{"formula": "β-Si3N4(0001) with 6.0 F and 6.0 NH per nm²", "case": "etch step (*N)SiF3 + CHF3(g) → *N(CHF2) + SiF4(g) (CHF3 breaking the last Si-N back bond; once the site has reacted with 2 HF), 1.50 nm² cell", "xc": "transition-state theory on ωB97M-V//r²SCAN+rVV10 with a CCSD(T) cluster correction", "remark": "r2SCAN+rVV10 missed its lab check on barriers; a lower path may exist", "log10 of the rate of crossing the barrier in s⁻¹ (from the gas at 1 Torr, per free site, 25 °C)": -54.9, "log10 of the rate of crossing the barrier in s⁻¹ (from the gas at 1 Torr, per free site, 250 °C)": -31.0, "log10 of the rate of crossing the barrier in s⁻¹ (from the gas at 1 Torr, per free site, 600 °C)": -18.1, "log10 of the rate constant of crossing the barrier in s⁻¹ (from the adsorbed state, 25 °C)": -49.7, "log10 of the rate constant of crossing the barrier in s⁻¹ (from the adsorbed state, 250 °C)": -23.7, "log10 of the rate constant of crossing the barrier in s⁻¹ (from the adsorbed state, 600 °C)": -9.8}
{"formula": "SiHF/CoSi2(111) (Si-terminated)", "xc": "r²SCAN+rVV10//rev-vdW-DF2", "remark": "the same calculation in rev-vdW-DF2 missed its lab check", "formation energy (against HF(g), SiH4(g) and H2(g)) [eV]": -2.22}
{"formula": "amorphous HfO2 with 6.7 OH/nm²", "case": "full inhibitor layer of HCOOH (bound by HCOOH + OH* → CHO2* + H2O), 1.19 nm² periodic slab, molecular surface concentration 6.7 nm⁻²", "xc": "r²SCAN+rVV10", "remark": "one patch of a glass that a learned potential made", "mean length of the O-Hf bonds to the surface [Å]": 2.27, "mean length of the C-Hf bonds to the surface [Å]": 2.68, "mean Bader charge of a molecule's largest adsorbed fragment [e]": -0.75, "change in the cell's dipole moment from the uninhibited surface (positive if its positive end points outward) [e Å]": -0.06}
{"formula": "gas-phase reaction TaFCl4 → TaCl4 + F", "xc": "a collision-limit estimate on r²SCAN-D4//PBE0-D3(BJ)", "remark": "not checked against measurements", "log10 of an upper bound on the high-pressure rate constant in s⁻¹ (200 °C)": -40.8, "log10 of an upper bound on the high-pressure rate constant in s⁻¹ (300 °C)": -30.7, "log10 of an upper bound on the high-pressure rate constant in s⁻¹ (400 °C)": -23.6}
{"formula": "gaseous IrO2", "case": "10 Pa in 100 Pa of N2", "xc": "unimolecular rate theory on ωB97M-V//PBE0-D3(BJ)", "remark": "this method missed its lab check on main-group rates; spin-contaminated", "log10 of the total one-step unimolecular decomposition rate in s⁻¹ (100 °C)": -51.7, "log10 of the total one-step unimolecular decomposition rate in s⁻¹ (200 °C)": -38.8, "log10 of the total one-step unimolecular decomposition rate in s⁻¹ (300 °C)": -30.4, "log10 of the total one-step unimolecular decomposition rate in s⁻¹ (400 °C)": -24.5}
{"formula": "Ru interstitial in a-W4N", "case": "inserted into the largest voids, then relaxed, average over sites", "xc": "r²SCAN", "remark": "this method missed its lab check; a learned potential made the glass; other atoms move most in some hops; single hops understate the barrier to diffusion", "barrier of the easiest single hop [eV]": 1.39, "solution energy at the easiest hop's saddle (against bulk Ru) [eV]": 2.42}
{"formula": "MoS2 multilayer with 3 layers ordered AbA, CaC, AbA from bottom to top", "case": "anions in capital letters, lowest plane first, gate-doped equally from both sides, carrier distribution at 300 K, atoms not allowed to move", "xc": "rev-vdW-DF2 with spin-orbit coupling", "remark": "not checked against measurements", "share of the carriers on layer 1 from the bottom with 3×10¹³ holes per cm²": 0.25, "share of the carriers on layer 2 from the bottom with 3×10¹³ holes per cm²": 0.50, "share of the carriers on layer 3 from the bottom with 3×10¹³ holes per cm²": 0.25, "share of the carriers on layer 1 from the bottom with 1×10¹³ holes per cm²": 0.23, "share of the carriers on layer 2 from the bottom with 1×10¹³ holes per cm²": 0.54, "share of the carriers on layer 3 from the bottom with 1×10¹³ holes per cm²": 0.23}
{"formula": "a-InGaZnO (In:Ga:Zn = 4:1:1)", "case": "O atom (bonded to 1 In, 1 Ga and 1 Zn; 3.94 Å from the defect) at an O vacancy holding one H (charge -1; as H on metal; the missing O was bonded to 3 In and 1 Ga; nearest metals In at 2.2 Å, In at 2.2 Å, Ga at 2.6 Å, In at 2.9 Å and In at 3.0 Å)", "xc": "LAK on r²SCAN geometries", "remark": "such values missed their lab check; a learned potential made the glass; metals trap two of the electrons, and in HSE06 such forms are almost never as stable as charge +1; includes a lasting rearrangement of the glass", "quadrupole coupling C_Q of ¹⁷O [MHz]": 4.40}
{"formula": "free pair of neutral palladium and mercury atoms", "case": "lowest state identified, spin-unrestricted SCF", "xc": "scalar-relativistic MP2", "remark": "unlike r2SCAN's", "net number of unpaired spins (1 Å apart)": 0.00, "net number of unpaired spins (1.2 Å apart)": 4}
{"formula": "the gas-phase reaction HMe-amd → CH3NCCH2 + CH3NH2", "case": "HMe-amd: N,N'-dimethylacetamidine", "xc": "RPBE//PBE0-D3(BJ)", "remark": "not checked against measurements", "reaction enthalpy at 298 K [kJ/mol]": 105.5}
{"formula": "bare Ru(0001) vs. a-Al2O3 (7.2 OH/nm²)", "case": "initial uptake of isopropoxodimethylaluminium after the inhibitor aniline (100 Pa; a full layer wherever it stays), precursor pressure at the surface 10 Pa", "xc": "transition-state theory on rev-vdW-DF2//r²SCAN+rVV10 (no better than guessing on published processes)", "remark": "this method missed its lab check on sticking probabilities; first steps on ideal surfaces, not a film's selectivity; one patch of a glass that a learned potential made; the limits are for a further step that takes 1 s or no time; the slab has a lower form; this approach missed its lab check on selectivity; uptake on Ru(0001) may be too high", "lower limit of log10 of the uptake rate on Ru(0001) over that on Al2O3 (150 °C)": -5.1, "lower limit of log10 of the uptake rate on Ru(0001) over that on Al2O3 (250 °C)": -7.9, "lower limit of log10 of the uptake rate on Ru(0001) over that on Al2O3 (350 °C)": -9.8, "upper limit of log10 of the uptake rate on Ru(0001) over that on Al2O3 (150 °C)": 0.0, "upper limit of log10 of the uptake rate on Ru(0001) over that on Al2O3 (250 °C)": 0.0, "upper limit of log10 of the uptake rate on Ru(0001) over that on Al2O3 (350 °C)": 0.0}
{"formula": "pristine RuAl(110)", "case": "Zn atom (bonded to 2 C, and to 2 Ru of the surface) of intact adsorbed ZnMe2, adsorbed at an areal density of 1.00/nm²", "xc": "r²SCAN on r²SCAN+rVV10 geometries", "remark": "at best metastable, as a reacted form is lower", "Bader charge of Zn (ground state) [e]": 0.61, "Bader charge of Zn (with the core hole, counting its charge) [e]": 0.99, "adsorbate's gain of Bader electrons with the core hole (which overstates the charge transfer)": 0.67}